Simulation summary

Calculations on F on O's site next to Y on Hf's site in monoclinic HfO2 [P21/c] (charge -1, spin 1/2, on the O site with 3 Hf at a mean 2.08 Å, about C1 symmetry, nucleus: Hf with 7 O at 2.05 to 2.24 Å, 3.37 Å from the atom with the most spin) with PBEsol on HSE06 geometries (remark: hardly checked against measurements for such a metal; the orbital term is left out, and may be large; the isotropic part lacks core polarization) yield an isotropic ¹⁷⁷Hf hyperfine coupling a of 16.5 MHz and an axial ¹⁷⁷Hf hyperfine coupling b (A∥ = a + 2b) of -1.17 MHz.
With rev-vdW-DF2, we obtain for the band of the antisymmetric Si-C stretch of CH3 bonded to Si (mixed with the rock of CH3 bonded to Si; one mode per cell) at the reacting site after the step O-H* + SiMe3(NMe2) → O-SiMe3* + HNMe2 on α-quartz SiO₂(10-10) surface with 7.6 vicinal silanols/nm² (in-plane cell area of 1.3 nm²) (remark: not checked against measurements; the product may have lower forms; less sure, as it couples to atoms that were held) an infrared intensity (per cell, field normal to the surface) of 0.0 km/mol.
With CCSD(T)//ωB97X-D3(BJ), we obtain for TaCl₅ + HBr → TaBrCl₄ + HCl (gas-phase protonolysis) (remark: the same calculation in ωB97M-V missed its lab check on activation energies; its basis overbinds saddles with such heavy atoms, so the barrier is probably too low) an activation enthalpy at 298 K (from separated reactants, singlet path) of 13.2 kJ/mol.
With ωB97M-V/SMD//B3LYP-D4, we obtain for Si-H bond oxidation by H₂O₂ in aqueous solution (Si cluster model SiH(SiH₃)₂-H) (2 additional explicit water molecules, 1 M etchant, single-step oxidation, alternative to the lowest pathway found) (remark: this method missed its lab check; a closed shell was kept, though an open one is lower; probably too high, as this functional overestimates saddles with a long O-O bond) a Gibbs energy barrier at 25 °C (largest rise from the reactants or any minimum reached first) of 182.6 kJ/mol.
Calculations on a free-standing (-111) slab of monoclinic (P21/c) Hf₀.₅Zr₀.₅O₂ with 6 cation layers (Hf and Zr in alternate planes, with 2 H2O taken up on each face, doped with 1 Ti for Hf per 44 Å² cell, dopants in the outermost cation layer at the face with the higher vacuum level before doping) with r2SCAN on r2SCAN+rVV10 geometries (remark: the same calculation in r2SCAN+rVV10 missed its lab check) yield a segregation energy from the film's middle (negative if favorable) of -0.166 eV per Ti.
With r2SCAN on HSE06 geometries, we obtain for the Pt_Al defect in w-aluminum nitride (charge +1, spin 1, about C3v symmetry, nucleus: Al with 4 N at 1.87 to 1.89 Å, 3.18 Å from the atom with the most spin, mean of 6 alike) (remark: the isotropic part lacks core polarization) an isotropic ²⁷Al hyperfine coupling a of 3.57 MHz and an axial ²⁷Al hyperfine coupling b (A∥ = a + 2b) of 0.88 MHz.
Calculations on a free-standing (001) slab of monoclinic (P21/c) ZrO₂ with 6 cation layers (bare 2×1 supercell of 54 Å² with 2 Lu substituting for Zr and 1 O vacancy, dopants in cation layer 2 from the surface) with LDA on r2SCAN+rVV10 geometries (remark: not checked against measurements; includes a move of the O vacancy to the surface) yield a solution energy (taking up bixbyite Lu2O3 and giving off monoclinic ZrO2) of 0.048 eV per Lu and a change on doping in the vacuum-level step (face near the dopants minus far face) of -1.31 eV.
With DFT-r2SCAN, we obtain for an O atom (bonded to 2 In and 2 Zn; 3.25 Å from the defect) at an O vacancy (charge +2; the missing O was bonded to 2 In and 2 Zn; nearest metals In at 2.1 Å, In at 2.2 Å, Zn at 2.4 Å, Zn at 2.7 Å and Zn at 3.3 Å) in amorphous oxide of In and Zn in the atomic ratio 1:1 (remark: not checked against measurements; a learned potential made the glass; without the cell's charged background, about 0.2 eV higher per unit of positive charge; with the core hole its sign may differ) an initial-state O 1s binding-energy shift (relative to its element's mean in the defect-free film) of 0.04 eV and an initial-state O 1s binding-energy shift (relative to the same atom without the defect) of 0.24 eV.